Relaxed structures from a DFT study of Al on Cd's site at the Te core of the Frank partial of interstitial type in CdTe (F-43m)

They can include metastable forms and reference structures, such as a clean host or a free molecule. Learned potentials proposed many of the starting structures, and made any amorphous part.

The defect in the dipole's cell (AlCd311Te312, charge -1), relaxed in r2SCAN:
624
Lattice="24.1519 -24.6526 0.0031 23.9229 24.6526 -0.1369 0 0 18.5481" pbc="T T T"
Cd 33.417 -11.367 -0.051
Cd 41.644 2.281 -0.1
Te 33.543 3.319 -0.063
Cd 19.718 4.276 -0.052
Cd 35.854 5.05 -0.06
Te 28.053 7.093 -0.08
Cd 22.626 8.017 -0.055
Cd 30.726 8.107 -0.104
Te 22.696 10.877 -0.086
Te 30.771 10.984 -0.117
Cd 25.381 11.802 -0.097
Cd 17.332 12.142 -0.075
Cd 33.304 12.323 -0.128
Cd 28.084 15.64 -0.121
Cd 30.653 -14.802 -0.033
Te 14.689 -12.529 0.005
Te 30.639 -11.969 -0.034
Cd 25.311 -10.85 -0.035
Te 9.524 -9.488 0.006
Te 33.354 -8.504 -0.037
Te 17.359 -8.41 -0.022
Cd 12.059 -8.12 0.006
Te 25.34 -8.008 -0.037
Cd 36.132 -7.961 -0.019
Cd 19.935 -7.157 -0.031
Cd 28.048 -7.112 -0.035
Te 12.205 -5.294 -0.003
Te 36.078 -5.075 0.022
Te 19.961 -4.297 -0.032
Te 28.1 -4.259 -0.032
Cd 30.842 -3.43 -0.022
Cd 22.636 -3.296 -0.035
Te 30.855 -0.541 0.008
Te 22.61 -0.441 -0.039
Cd 33.581 0.35 -0.012
Cd 25.33 0.466 -0.027
Te 3.899 1.449 0.006
Te 25.308 3.319 -0.047
Te 17.001 3.353 -0.046
Cd 28.029 4.234 -0.05
Te 19.92 7.158 -0.05
Te 11.758 8.117 0.021
Te 14.571 11.555 -0.048
Cd 37.733 1.983 1.091
Cd 40.496 -1.374 2.02
Cd 13.668 -0.97 2.026
Te 43.119 -2.341 2.126
Cd 45.486 2.394 2.141
Te 40.234 -5.81 2.187
Cd 42.982 -5.149 2.175
Te 16.013 -4.697 2.233
Cd 8.058 -1.276 2.225
Te 40.347 1.411 2.214
Te 7.895 1.503 2.218
Te 37.397 4.522 2.239
Cd 15.659 4.576 2.234
Cd 39.958 5.769 2.156
Cd 7.746 6.111 2.241
Te 32.109 7.186 2.215
Te 15.813 7.484 2.232
Cd 26.682 8.021 2.242
Cd 18.551 8.198 2.237
Cd 34.564 8.685 2.164
Cd 10.63 9.446 2.178
Te 26.74 10.874 2.22
Te 18.626 11.065 2.237
Te 34.694 11.533 2.19
Cd 21.348 11.856 2.22
Cd 29.402 11.899 2.201
Te 21.399 14.699 2.201
Te 29.465 14.759 2.189
Cd 24.086 15.599 2.194
Cd 16.074 16.023 2.218
Cd 32.042 15.995 2.169
Te 24.099 18.436 2.172
Cd 26.747 19.413 2.183
Cd 24.143 23.23 2.151
Te 24.198 -23.255 2.295
Te 21.389 -19.442 2.295
Te 29.213 -19.4 2.284
Cd 24.012 -18.414 2.292
Te 16.013 -16.066 2.312
Te 31.963 -15.739 2.283
Te 23.969 -15.59 2.289
Cd 18.61 -14.901 2.297
Cd 26.638 -14.64 2.275
Te 34.685 -12.373 2.294
Te 18.656 -12.067 2.298
Te 26.641 -11.808 2.282
Cd 13.291 -11.741 2.32
Cd 21.269 -10.923 2.287
Cd 29.352 -10.947 2.276
Te 37.421 -9.06 2.293
Te 13.422 -8.902 2.342
Te 21.31 -8.075 2.284
Te 29.364 -8.106 2.283
Cd 15.95 -7.549 2.274
Cd 32.12 -7.378 2.279
Cd 23.982 -7.077 2.283
Te 8.216 -5.817 2.292
Cd 10.808 -4.556 2.33
Te 32.137 -4.502 2.294
Te 24.023 -4.227 2.279
Cd 18.556 -3.376 2.284
Cd 26.732 -3.314 2.287
Te 2.868 -2.399 2.314
Te 18.489 -0.497 2.273
Te 26.743 -0.458 2.29
Cd 29.469 0.438 2.321
Cd 21.19 0.489 2.273
Cd 5.248 2.449 2.282
Te 21.152 3.347 2.273
Te 29.436 3.304 2.27
Cd 23.888 4.228 2.272
Cd 32.134 4.281 2.25
Te 23.985 7.082 2.266
Cd 13.338 12.715 2.256
Cd 34.919 -3.832 2.357
Te 10.867 -1.72 2.43
Te 34.885 -0.888 2.351
Te 12.916 3.971 2.362
Cd 37.065 0.017 3.998
Te 39.049 -2.05 4.345
Cd 44.404 -1.417 4.448
Cd 11.79 5.528 4.391
Cd 38.906 -4.84 4.503
Te 44.292 1.392 4.475
Te 41.39 5.076 4.481
Te 35.967 7.92 4.481
Cd 30.727 8.113 4.533
Cd 14.645 8.7 4.547
Cd 38.493 9.285 4.492
Te 22.67 10.865 4.541
Te 30.769 10.991 4.52
Cd 25.36 11.792 4.531
Cd 33.294 12.347 4.5
Te 25.419 14.64 4.509
Te 17.364 14.989 4.538
Cd 28.08 15.632 4.505
Cd 20.104 15.696 4.521
Te 20.126 18.52 4.491
Te 28.094 18.476 4.491
Cd 22.805 19.413 4.497
Te 22.885 22.245 4.472
Cd 25.457 -22.226 4.589
Te 25.297 -19.403 4.605
Cd 20.077 -18.52 4.619
Cd 27.937 -18.424 4.599
Te 20.011 -15.708 4.616
Te 27.93 -15.607 4.601
Cd 30.634 -14.779 4.57
Cd 22.642 -14.651 4.609
Te 14.694 -12.525 4.631
Te 30.631 -11.953 4.601
Te 22.637 -11.818 4.608
Cd 33.402 -11.344 4.612
Cd 17.253 -11.236 4.609
Cd 25.312 -10.85 4.6
Te 9.494 -9.46 4.637
Te 33.355 -8.488 4.605
Te 17.344 -8.39 4.594
Te 25.341 -8.008 4.602
Cd 36.137 -7.96 4.615
Cd 19.932 -7.168 4.602
Cd 28.049 -7.112 4.602
Cd 6.782 -5.09 4.616
Te 19.966 -4.308 4.586
Te 28.1 -4.259 4.607
Cd 14.68 -3.91 4.603
Cd 30.842 -3.43 4.608
Cd 22.639 -3.299 4.594
Te 6.822 -2.263 4.576
Cd 4.148 -1.371 4.624
Te 14.576 -1.058 4.621
Te 30.852 -0.54 4.645
Te 22.617 -0.445 4.583
Cd 17.104 0.444 4.607
Cd 33.578 0.353 4.628
Cd 25.336 0.463 4.604
Te 3.943 1.44 4.572
Cd 41.638 2.276 4.564
Cd 9.003 2.381 4.648
Te 25.31 3.316 4.591
Te 33.546 3.322 4.572
Te 16.976 3.373 4.592
Cd 28.03 4.234 4.587
Cd 19.721 4.259 4.597
Cd 35.852 5.063 4.577
Te 8.979 5.177 4.599
Te 19.853 7.141 4.571
Te 28.055 7.093 4.561
Cd 22.572 8.009 4.567
Te 11.833 8.351 4.58
Te 14.594 11.588 4.587
Cd 17.366 12.147 4.554
Cd 12.027 -8.105 4.662
Te 12.128 -5.272 4.719
Te 36.081 -5.073 4.661
Te 11.752 1.815 5.024
Cd 11.558 -1.03 5.062
Cd 37.714 1.993 5.663
Cd 40.496 -1.375 6.657
Te 40.228 -5.815 6.821
Cd 42.976 -5.155 6.81
Te 43.117 -2.346 6.762
Cd 45.554 2.389 6.781
Cd 39.95 5.774 6.79
Te 32.113 7.188 6.849
Cd 34.563 8.695 6.799
Te 34.687 11.544 6.817
Cd 29.388 11.888 6.837
Te 21.407 14.696 6.838
Te 29.446 14.745 6.827
Cd 24.095 15.597 6.829
Cd 32.022 15.974 6.825
Te 24.121 18.434 6.808
Cd 26.774 19.421 6.813
Cd 24.162 23.243 6.78
Te 24.274 -23.239 6.939
Te 21.396 -19.449 6.933
Te 29.213 -19.385 6.926
Cd 24.015 -18.418 6.923
Te 16.01 -16.061 6.946
Te 31.917 -15.705 6.919
Te 23.972 -15.593 6.926
Cd 18.606 -14.89 6.93
Cd 26.637 -14.634 6.923
Te 34.693 -12.416 6.917
Te 18.65 -12.056 6.929
Cd 13.293 -11.754 6.949
Te 26.636 -11.803 6.922
Cd 21.267 -10.921 6.927
Cd 29.344 -10.944 6.918
Te 37.417 -9.066 6.93
Te 21.307 -8.073 6.922
Te 29.368 -8.102 6.92
Cd 15.968 -7.586 6.931
Cd 32.118 -7.35 6.915
Cd 23.98 -7.076 6.919
Te 16.073 -4.737 6.91
Te 32.144 -4.481 6.93
Te 24.016 -4.226 6.917
Cd 18.595 -3.374 6.905
Cd 26.727 -3.315 6.924
Te 2.885 -2.391 6.936
Te 18.534 -0.501 6.905
Te 26.737 -0.46 6.929
Cd 21.222 0.483 6.904
Te 7.684 1.41 6.904
Te 40.302 1.406 6.853
Cd 5.083 2.464 6.927
Te 21.156 3.342 6.916
Te 29.438 3.301 6.905
Cd 23.889 4.23 6.907
Cd 32.135 4.281 6.885
Te 37.396 4.51 6.868
Cd 7.737 6.156 6.912
Te 23.958 7.083 6.885
Te 15.805 7.493 6.913
Cd 26.66 8.016 6.872
Cd 18.571 8.204 6.895
Cd 10.566 9.378 6.903
Te 26.723 10.869 6.851
Te 18.627 11.067 6.88
Cd 21.355 11.853 6.862
Cd 13.341 12.712 6.912
Cd 16.072 16.015 6.854
Te 13.43 -8.916 6.965
Te 8.159 -5.848 6.963
Cd 34.929 -3.815 6.993
Cd 8.073 -1.399 6.968
Te 34.909 -0.869 6.983
Cd 29.464 0.434 6.96
Cd 15.867 4.542 6.977
Cd 10.693 -4.515 7.055
Te 12.949 4.742 7.151
Te 10.752 -1.757 7.568
Te 12.02 2.162 7.762
Cd 37.074 0.033 8.661
Te 14.537 -0.905 8.804
Cd 9.246 2.512 8.925
Te 39.045 -2.051 8.979
Cd 38.906 -4.84 9.141
Cd 44.416 -1.418 9.078
Te 44.284 1.39 9.081
Te 41.389 5.079 9.112
Te 35.969 7.913 9.109
Cd 38.492 9.283 9.129
Cd 33.296 12.342 9.138
Cd 28.076 15.628 9.146
Te 20.132 18.527 9.124
Te 28.086 18.47 9.138
Cd 22.811 19.418 9.119
Te 22.899 22.247 9.098
Te 25.293 -19.397 9.245
Cd 27.933 -18.423 9.244
Te 20.009 -15.706 9.246
Te 27.929 -15.606 9.247
Cd 22.642 -14.654 9.245
Te 30.629 -11.946 9.24
Te 22.639 -11.821 9.243
Cd 33.396 -11.326 9.21
Cd 25.312 -10.849 9.245
Te 33.354 -8.473 9.23
Te 25.343 -8.008 9.238
Cd 19.936 -7.159 9.241
Cd 28.05 -7.112 9.239
Te 19.96 -4.3 9.239
Te 28.102 -4.259 9.241
Cd 14.662 -3.741 9.151
Cd 22.636 -3.301 9.238
Te 22.61 -0.445 9.235
Cd 17.049 0.35 9.232
Cd 25.331 0.461 9.246
Cd 41.63 2.279 9.177
Te 25.314 3.314 9.222
Te 33.544 3.319 9.207
Cd 28.033 4.233 9.221
Cd 19.724 4.257 9.241
Cd 35.853 5.052 9.207
Te 9.027 5.259 9.248
Te 19.853 7.139 9.22
Te 28.054 7.092 9.184
Cd 22.573 8.009 9.203
Cd 30.726 8.112 9.164
Te 22.669 10.865 9.185
Te 30.769 10.989 9.153
Te 14.618 11.622 9.238
Cd 25.36 11.79 9.17
Cd 17.392 12.167 9.207
Te 25.416 14.637 9.152
Te 17.376 15.005 9.174
Cd 20.117 15.704 9.156
Cd 25.486 -22.217 9.278
Cd 20.078 -18.518 9.25
Cd 30.629 -14.77 9.259
Te 14.692 -12.527 9.267
Cd 17.255 -11.249 9.254
Te 9.506 -9.467 9.277
Te 17.357 -8.403 9.25
Cd 12.05 -8.132 9.295
Cd 36.138 -7.955 9.255
Te 12.202 -5.305 9.324
Cd 6.768 -5.084 9.299
Te 36.081 -5.069 9.295
Cd 30.844 -3.431 9.251
Te 6.742 -2.261 9.338
Cd 4.079 -1.363 9.277
Te 30.858 -0.541 9.281
Cd 33.585 0.351 9.261
Te 3.974 1.451 9.299
Te 16.999 3.332 9.297
Te 11.841 8.513 9.302
Cd 14.677 8.739 9.268
Cd 11.804 5.751 9.666
Cd 37.721 1.988 10.35
Cd 40.492 -1.372 11.288
Cd 13.644 -0.979 11.342
Cd 42.985 -5.146 11.444
Te 43.115 -2.339 11.388
Cd 45.485 2.397 11.407
Cd 39.953 5.77 11.426
Cd 34.565 8.679 11.429
Te 34.696 11.527 11.446
Te 24.099 18.433 11.446
Cd 26.746 19.413 11.443
Cd 24.144 23.228 11.431
Te 24.195 -23.257 11.547
Cd 15.951 -7.529 11.544
Te 40.236 -5.801 11.457
Te 16.005 -4.674 11.5
Cd 8.106 -1.193 11.547
Cd 21.193 0.483 11.549
Te 40.329 1.412 11.489
Te 8.168 1.597 11.459
Cd 5.459 2.427 11.508
Te 29.438 3.302 11.542
Te 12.815 3.967 11.545
Cd 23.902 4.229 11.542
Cd 32.136 4.279 11.521
Te 37.392 4.523 11.508
Te 23.985 7.083 11.505
Te 32.109 7.184 11.482
Cd 26.682 8.022 11.502
Te 26.74 10.875 11.483
Te 18.629 11.06 11.525
Cd 21.352 11.853 11.508
Cd 29.402 11.898 11.472
Te 21.402 14.696 11.478
Te 29.467 14.758 11.46
Cd 24.089 15.596 11.469
Cd 16.083 16.034 11.491
Cd 32.045 15.988 11.463
Te 21.392 -19.44 11.57
Te 29.194 -19.431 11.557
Cd 24.017 -18.415 11.566
Te 16.01 -16.065 11.582
Te 31.933 -15.74 11.562
Te 23.969 -15.59 11.567
Cd 18.609 -14.903 11.568
Cd 26.636 -14.637 11.572
Te 34.681 -12.284 11.559
Te 18.658 -12.069 11.567
Cd 13.298 -11.761 11.59
Te 26.64 -11.806 11.564
Cd 21.27 -10.923 11.562
Cd 29.351 -10.942 11.568
Te 37.429 -9.043 11.567
Te 13.44 -8.922 11.609
Te 21.313 -8.076 11.556
Te 29.365 -8.102 11.561
Cd 32.12 -7.373 11.563
Cd 23.985 -7.078 11.558
Te 8.232 -5.825 11.598
Te 32.139 -4.497 11.57
Te 24.027 -4.229 11.551
Cd 34.922 -3.825 11.631
Cd 18.561 -3.383 11.558
Cd 26.736 -3.315 11.561
Te 2.866 -2.402 11.605
Te 34.89 -0.881 11.624
Te 18.492 -0.505 11.559
Te 26.747 -0.46 11.562
Cd 29.473 0.436 11.595
Te 21.17 3.342 11.55
Cd 15.584 4.561 11.565
Cd 7.698 6.104 11.593
Te 15.806 7.478 11.581
Cd 18.553 8.19 11.552
Cd 10.546 9.559 11.62
Cd 13.351 12.732 11.571
Cd 10.815 -4.545 11.656
Te 10.887 -1.711 11.853
Cd 37.071 0.021 13.275
Te 39.05 -2.05 13.617
Cd 44.379 -1.413 13.717
Te 3.972 1.45 13.74
Te 44.279 1.395 13.737
Cd 11.801 5.464 13.716
Te 22.857 22.246 13.735
Cd 25.472 -22.224 13.819
Cd 38.905 -4.839 13.778
Cd 41.625 2.28 13.836
Te 33.543 3.321 13.846
Te 17 3.382 13.845
Cd 35.85 5.059 13.849
Te 41.384 5.08 13.753
Te 28.054 7.093 13.825
Te 19.916 7.162 13.845
Te 35.963 7.917 13.751
Cd 22.624 8.02 13.824
Cd 30.727 8.105 13.802
Te 11.802 8.376 13.821
Cd 38.492 9.275 13.766
Te 22.698 10.879 13.817
Te 30.768 10.981 13.79
Cd 25.383 11.806 13.801
Cd 17.361 12.163 13.837
Cd 33.304 12.312 13.766
Te 25.433 14.654 13.784
Te 17.366 15.006 13.81
Cd 28.092 15.647 13.771
Cd 20.106 15.705 13.793
Te 20.122 18.529 13.764
Te 28.099 18.494 13.759
Cd 22.8 19.416 13.763
Te 25.299 -19.404 13.881
Cd 20.072 -18.519 13.89
Cd 27.948 -18.448 13.895
Te 20.007 -15.707 13.89
Te 27.939 -15.627 13.881
Cd 30.644 -14.789 13.891
Cd 22.639 -14.65 13.885
Te 14.696 -12.536 13.905
Te 30.633 -11.961 13.883
Te 22.636 -11.818 13.883
Cd 33.404 -11.341 13.926
Cd 17.253 -11.242 13.876
Cd 25.312 -10.849 13.882
Te 9.514 -9.499 13.907
Te 33.353 -8.483 13.888
Te 17.349 -8.395 13.853
Cd 12.049 -8.148 13.932
Te 25.342 -8.007 13.879
Cd 36.135 -7.954 13.893
Cd 19.936 -7.171 13.875
Cd 28.05 -7.111 13.883
Cd 6.796 -5.098 13.902
Te 36.08 -5.068 13.935
Te 19.975 -4.312 13.857
Te 28.101 -4.258 13.883
Cd 14.698 -3.894 13.888
Cd 30.844 -3.431 13.887
Cd 22.646 -3.299 13.866
Cd 4.123 -1.353 13.907
Te 14.567 -1.042 13.931
Te 30.854 -0.541 13.921
Te 22.625 -0.445 13.857
Cd 33.581 0.352 13.904
Cd 17.106 0.464 13.887
Cd 25.342 0.465 13.876
Te 25.316 3.318 13.863
Cd 28.035 4.234 13.859
Cd 19.733 4.281 13.863
Te 8.973 5.13 13.887
Te 14.595 11.595 13.878
Te 12.173 -5.316 13.996
Te 6.85 -2.226 13.968
Cd 9.181 2.332 14.018
Cd 14.624 8.683 13.962
Cd 11.584 -0.834 14.451
Te 11.824 1.927 14.949
Cd 37.71 1.993 14.948
Cd 40.486 -1.374 15.935
Te 43.108 -2.343 16.039
Cd 45.548 2.393 16.035
Cd 24.113 23.249 16.044
Te 40.224 -5.815 16.097
Cd 42.971 -5.152 16.086
Te 7.574 1.245 16.103
Te 40.302 1.408 16.132
Te 37.391 4.514 16.145
Te 13.165 5.453 16.14
Cd 39.947 5.774 16.066
Te 32.107 7.183 16.124
Cd 26.676 8.013 16.145
Cd 34.563 8.68 16.075
Te 26.726 10.865 16.126
Te 34.688 11.526 16.094
Cd 21.436 11.93 16.139
Cd 29.388 11.867 16.111
Te 29.421 14.72 16.1
Te 21.437 14.76 16.115
Cd 24.127 15.629 16.105
Cd 32.016 15.861 16.096
Cd 16.064 16.015 16.131
Te 24.12 18.46 16.081
Cd 26.772 19.424 16.08
Te 24.269 -23.233 16.169
Te 21.39 -19.447 16.205
Cd 24.009 -18.416 16.195
Te 16.005 -16.061 16.225
Te 31.966 -15.729 16.197
Te 23.974 -15.592 16.199
Cd 18.601 -14.891 16.204
Cd 26.644 -14.643 16.198
Te 34.689 -12.46 16.2
Te 18.646 -12.056 16.201
Cd 13.296 -11.777 16.227
Te 26.64 -11.81 16.198
Cd 29.351 -10.951 16.203
Cd 21.264 -10.921 16.202
Te 37.41 -9.064 16.204
Te 13.444 -8.941 16.242
Te 21.305 -8.073 16.198
Te 29.369 -8.107 16.198
Cd 15.981 -7.61 16.196
Cd 32.12 -7.357 16.204
Cd 23.979 -7.074 16.195
Te 8.126 -5.964 16.219
Te 16.106 -4.763 16.166
Te 32.144 -4.486 16.209
Te 24.016 -4.224 16.193
Cd 18.611 -3.369 16.176
Cd 26.727 -3.313 16.2
Te 2.838 -2.388 16.186
Al 7.943 -1.356 16.228
Te 18.549 -0.497 16.17
Te 26.737 -0.457 16.204
Cd 29.464 0.435 16.234
Cd 21.232 0.494 16.173
Cd 4.971 2.421 16.162
Te 29.436 3.302 16.182
Te 21.164 3.351 16.181
Cd 23.894 4.235 16.179
Cd 32.134 4.278 16.162
Cd 15.8 4.608 16.178
Te 5.084 5.223 16.196
Cd 7.773 6.135 16.216
Te 23.979 7.087 16.158
Te 16.067 7.65 16.199
Cd 18.751 8.364 16.175
Te 18.71 11.203 16.157
Cd 13.325 12.714 16.199
Cd 10.633 -4.65 16.265
Cd 34.928 -3.815 16.27
Te 34.91 -0.868 16.262
Cd 10.67 9.31 16.281
Te 10.408 -1.901 16.745
Te 11.685 1.7 17.705
Te 14.581 -0.963 18.042
Cd 37.071 0.031 17.95
Te 39.044 -2.054 18.262
Cd 9.009 2.287 18.298
Cd 38.904 -4.844 18.419
Cd 14.71 -3.778 18.416
Te 6.721 -2.24 18.422
Cd 44.401 -1.415 18.357
Te 44.299 1.395 18.351
Cd 11.842 4.613 18.394
Te 41.388 5.08 18.386
Te 35.965 7.911 18.392
Cd 14.514 8.631 18.414
Cd 38.489 9.281 18.411
Te 25.427 14.65 18.428
Cd 20.095 15.699 18.433
Te 20.123 18.526 18.4
Te 28.081 18.487 18.41
Cd 22.801 19.419 18.398
Te 22.884 22.251 18.374
Cd 25.412 -22.213 18.536
Te 25.287 -19.394 18.517
Cd 20.075 -18.516 18.525
Cd 27.939 -18.446 18.504
Te 20.006 -15.704 18.52
Te 27.941 -15.625 18.513
Cd 22.641 -14.654 18.516
Te 22.637 -11.821 18.517
Cd 17.255 -11.256 18.53
Cd 6.777 -5.11 18.525
Cd 4.013 -1.355 18.517
Cd 17.056 0.377 18.484
Te 8.998 5.098 18.497
Te 17.357 14.99 18.451
